{"formula": "SnSSe", "sg": "Cc", "xc": "r2SCAN", "energy relative to the I212121 ordering [meV per atom]": 0.137}